crystal	space group	theory	remark	incompressibility [GPa]
Sr2LuBiO6	Fm-3m, cubic	SevenNet-l3i5+D3(BJ) (machine-learned potential)	doubtful: the cell is unstable against strain in DFT	132
Ta2FeCoNi4	Cmmm, orthorhombic	EAM (force field)	-	215
Cu2CdGeSTe3	Cm, monoclinic	SevenNet-0 (machine-learned potential)	-	45
CsLiO2Cl	Cm, monoclinic	PBEsol	-	17
K3MgZnBiO6	C2	PET-OMat-S (machine-learned potential)	-	81
ordered PbS0.4Se0.6	R-3m, rhombohedral	HSE06	-	53
Sr3Ga2SnGe	Imm2, orthorhombic	PBEsol	-	42
Zn2La2CuAgP4	Cm, monoclinic	MACE-MPA-0 (machine-learned potential)	-	79
CuGaSTe	I212121, orthorhombic	PET-OMAD-S (machine-learned potential)	-	65
SrHfNb2O8	P-3m1	PBEsol	-	73
TiVCSi	P-3m1	PBEsol	-	197
TiV2SiC4	P3m1	PBEsol	-	202
Ba2MgSbO6	Fm-3m, cubic	SevenNet-0 (machine-learned potential)	-	104
half-Heusler HfPtPb	-	PET-OMat-S (machine-learned potential)	-	123
Al2Sn4O11	P-1, triclinic	r2SCAN+D3(BJ)	-	157
TiMo5Ir2	P-4m2, tetragonal	PBEsol	-	286
TlCdFI2	P21/m	r2SCAN+rVV10	doubtful: it relaxed to a cell whose proportions differ from the given one's by over 8%	11
Ta2ZnAl	I4/mmm, tetragonal	SevenNet-l3i5 (machine-learned potential)	-	169
MgZr3N4	I4/mmm, tetragonal	MACE-MPA-0 (machine-learned potential)	-	209
BaSrAg2S2Se	Cm	PET-OMat-S (machine-learned potential)	-	40
MgHg2Te3	Imm2, orthorhombic	PBEsol	-	40
Ba2CuSe3	Immm, orthorhombic	MACE-MPA-0 (machine-learned potential)	-	37
AgZn2Al	Pmmn, orthorhombic	PET-OMAD-S (machine-learned potential)	-	86
WRuIr2	P4/mmm, tetragonal	PBEsol	-	372
Al3GaAsSb3	Pmm2	PET-MAD-S 1.6 (machine-learned potential)	-	51
Hf8Co2MgAg	I4/mmm	PBEsol	-	117
Ca3SeC3	P-6m2, hexagonal	PET-MAD-S 1.6+D3(BJ) (machine-learned potential)	-	64
SrPbCu2O2Se2	P3m1, trigonal	rVV10	-	60
Ir3WO8	Immm	PBEsol	-	288
Mg2Pt3Si	R-3m	PBEsol	-	168
Au2As	Fm-3m, cubic	PBEsol	-	114
Cs2K2ZnBi2	R-3m, rhombohedral	SevenNet-0 (machine-learned potential)	-	7